DFT results

According to MACE-MPA-0 (machine-learned potential), Mo2CrTiN4 in P-3m1 has a lowest optical phonon at the zone centre (negative if imaginary) of 117.8 cm⁻¹.